When Ca₂NiI (P2₁/m, monoclinic) is calculated with r²SCAN (remark: doubtful: it includes the strain energy of another functional's geometry), the E_f is -0.78 eV/atom. We ran HSE06 on Cd₂MnPN₄ (Fmm2, orthorhombic) and found that its E_f is -0.08 eV/atom. When Ni5InAs (P4/mmm) is calculated with LAK (remark: doubtful: it includes the strain energy of another functional's geometry), the E_f is -0.09 eV/atom. We ran TM on LiAsO2 (P21/m) (remark: doubtful: it includes the strain energy of another functional's geometry) and found that its E_f is -1.55 eV/atom. We ran PBEsol on YScFe₂CGe₂ (Cm, monoclinic) and found that its E_f is -0.66 eV/atom. We ran r²SCAN on Sr2CaB6O12 (R-3) and found that its E_f is -2.93 eV/atom. We ran AM05 on SrZnSn2 (Cmcm) (remark: doubtful: it includes the strain energy of another functional's geometry) and found that its E_f is -0.39 eV/atom. When MgHfSi₂O₇ (C2, monoclinic) is calculated with r²SCAN, the E_f is -3.32 eV/atom. When YO2 (C2/m) is calculated with MACE-MPA-0 (machine-learned potential), the E_f is -3.12 eV/atom. When PdAg₂Sn₄ (C2/m, monoclinic) is calculated with r2SCAN+rVV10, the E_f is -0.11 eV/atom. When CaHfN₂ (Pmmn, orthorhombic) is calculated with RPA@r2SCAN, the E_f is -1.47 eV/atom. When YLuTa₂N₄O₂ (Fmm2, orthorhombic) is calculated with mBEEF (remark: doubtful: it includes the strain energy of another functional's geometry), the E_f is -1.97 eV/atom.